DFT results

Q: What does r2SCAN+rVV10 give for GeO2 (space group I-42d)?
A: The calculated density is 3.74 g/cm3, the energy above the convex hull of competing phases is 133 meV/atom and the energy of cohesion is 5.02 eV atom⁻¹.
Measurements on GeO2 (amorphous, vitreous) find a density of 3.637 g/cm³ (298 K). Measurements on GeO2 (phase not stated) find a cohesive energy of 5.01 eV per atom (heats of formation).

Task: estimate the r2SCAN result for CsLiMgAs (space group P-3m1).
Answer: maximum phonon frequency ω_max at the Gamma point (no NAC) 397 1/cm, wavenumber of the softest optical phonon 22 1/cm and frequency ω for in-phase motion of cesium and its periodic copies 35 1/cm

Task: estimate the r2SCAN+rVV10 result for CaMgSn (space group No. 62).
Answer: calculated density 3.80 g/cm3, energy above the convex hull of competing phases -88 meV/atom, energy of cohesion 3.16 eV atom⁻¹ and electronic DOS g(EF) 0.04 per eV per atom

Q: What does r2SCAN give for Be2TiO4 (space group I-42d)?
A: The E_form is -2.99 eV atom⁻¹.

Task: estimate the r2SCAN result for ThCr2Si2-type Co2ScSi2.
Answer: net magnetic moment μ 0.00 μB/atom

Task: estimate the r2SCAN result for Cs3GaO6W (space group No. 3).
Answer: calculated density 5.15 g/cm3, energy above the convex hull of competing phases 27 meV/atom and energy of cohesion 4.93 eV atom⁻¹

Task: estimate the r2SCAN result for zircon (ZrSiO4).
Answer: ε_inf 3.87, lowest optical phonon frequency at Γ 138 1/cm, highest Γ-point phonon frequency including LO–TO splitting 1100 1/cm and mean polar phonon frequency 313 1/cm
Experimentally, ZrSiO4 (I41/amd) has an electronic permittivity of 3.84 (zircon, at optical frequencies, approximate).

Task: estimate the HSE06 result for ZnSeO3 (space group Pnma).
Answer: static relative permittivity 17.0

Q: What does PBE give for Au2Cd5Ti2 (space group No. 139)?
A: The calculated density is 9.66 g/cm3, the energy above the convex hull of competing phases is 4 meV/atom, the energy of cohesion is 2.46 eV atom⁻¹ and the electronic DOS g(EF) is 0.36 per eV per atom.

Task: estimate the r2SCAN+rVV10 result for HfK2Te3 (space group No. 193).
Answer: net magnetic moment μ 0.00 μB/atom

Q: What does r2SCAN give for Na11Te4F3 (space group I4mm)?
A: The net magnetic moment μ is 0.00 μB/atom.

Task: estimate the r2SCAN result for LiO4RbW (space group No. 7).
Answer: E_form -2.40 eV atom⁻¹

Q: What does HSE06 give for CF2Li4N2 (space group No. 166)?
A: The calculated minimum vertical gap between the valence and conduction bands is 5.53 eV, the calculated density is 1.93 g/cm3 and the energy above the convex hull of competing phases is 31 meV/atom.

Q: What does r2SCAN+rVV10 give for BaMo3Se3 (space group No. 176)?
A: The maximum plasma frequency is 4.44 eV and the ratio of the largest to the intermediate principal plasma frequency is 6.2.

Task: estimate the r2SCAN result for lead(II) oxide (space group No. 129).
Answer: calculated density 8.74 g/cm3, energy above the convex hull of competing phases -196 meV/atom and energy of cohesion 4.08 eV atom⁻¹
When PbO (P4/nmm) is measured, the density is 9.35 g/cm³ (red, tetragonal (litharge), 303 K, X-ray) and the cohesive energy is 3.4214 eV per atom (red, 0 K).

Q: What does a learned potential, quasi-harmonic to first order, on a structure that the potential relaxed and DFT didn't give for B6CaCo6Ni6 (space group No. 166)?
A: The MLIP-predicted CLTE at T = 300 K, averaged over the three axes is 8.0 ×10⁻⁶ K⁻¹, the linear thermal expansivity α averaged over 300–1000 K with a machine-learned force field is 9.3 ×10⁻⁶ K⁻¹, the Grüneisen γ (300 K, ML potential) is 1.38, the αV KT (300 K, ML potential) is 4.66 MPa/K, the αa(300 K) from a machine-learned interatomic potential is 9.0 ×10⁻⁶ K⁻¹ and the b-axis CTE at 300 K (ML potential) is 9.0 ×10⁻⁶ K⁻¹.

Q: What does r2SCAN give for CNNbTi (space group No. 160)?
A: The average volume per atom is 10.4 Å3/atom.

Task: estimate the r2SCAN result for LiO2RbSn (space group No. 12).
Answer: m*_DOS,e 1.01 mₑ, lightest principal electron mass 0.66 mₑ, m*e along the heaviest axis 2.61 mₑ, energy of the next band above the CBM at the same k-point, relative to the CBM 1.77 eV, valence-band DOS effective mass 4.09 mₑ and lowest hole effective mass in any crystal direction 2.49 mₑ

Q: What does r2SCAN, from the optical spectrum give for YScSe2 (space group P-3m1)?
A: The conduction-electron plasma energy is 3.59 eV.

Task: estimate the r2SCAN result for dicalcium nitride (space group No. 227).
Answer: net magnetic moment μ 0.00 μB/atom

Task: estimate the r2SCAN, harmonic result for Na2Li7As3 (space group I4/mmm).
Answer: lowest zone-center optical phonon frequency from r2SCAN (imaginary modes shown as negative) 45 1/cm, r2SCAN maximum zone-center phonon frequency without the nonanalytic correction 435 1/cm, r2SCAN minimum phonon frequency ω_min over cell-doubling modes (< 0 if imaginary) 33 1/cm, r2SCAN imaginary soft-mode frequency (most negative value, 0 if none) 0 1/cm, highest phonon frequency calculated with r2SCAN 444 1/cm and average phonon frequency (r2SCAN) 236 1/cm

Task: estimate the r2SCAN, of the electrons alone, at long wavelengths result for K3ScCl6 (space group P21/c).
Answer: Δn 0.017 and refr. index 1.643

Q: What does r2SCAN give for Cl2I4Rb2Te (space group No. 139)?
A: The calculated density is 3.99 g/cm3, the energy above the convex hull of competing phases is 21 meV/atom and the energy of cohesion is 2.34 eV atom⁻¹.

Q: What does r2SCAN+rVV10 give for GaH7Sr2 (space group No. 84)?
A: The E_form is -0.38 eV atom⁻¹.